First-principles data

PBEsol on HSE06 geometries gives nitrogen replacing oxygen neighboring the aluminum vacancy in θ-alumina [C2/m, No. 12] (charge -1, spin 1/2, on the Al site with 4 O at a mean 1.77 Å and the O site with 3 Al at a mean 1.79 Å, about C1 symmetry, nucleus: O with 3 Al at 1.76 to 1.89 Å, 3.12 Å from the atom with the most spin) (remark: this charge is never the stable one) a ¹⁷O isotropic hyperfine coupling constant of -4.27 MHz, an anisotropic ¹⁷O hyperfine coupling constant b (A∥ = a + 2b) of -2.99 MHz, an e²qQ/h for ¹⁷O of 2.50 MHz and a Voronoi spin population of the atom of 0.019 electrons.
hybrid DFT (HSE06) predicts that tungsten replacing hafnium in polar orthorhombic hafnium oxide [Pca2_1, No. 29] (charge -1, spin 3/2, about C1 symmetry, nucleus: O with 3 Hf at 2.03 to 2.12 Å, 2.79 Å from the atom with the most spin) (remark: the electron may be partly the host's own) has a ¹⁷O isotropic hyperfine coupling constant of -10.5 MHz, an anisotropic ¹⁷O hyperfine coupling constant b (A∥ = a + 2b) of -1.11 MHz, an e²qQ/h for ¹⁷O of 0.80 MHz, a quadrupole asymmetry parameter of 0.88, a Voronoi spin population of the atom of 0.043 electrons and a spin-up minus spin-down s occupation in the atom's PAW sphere of 0.003 electrons.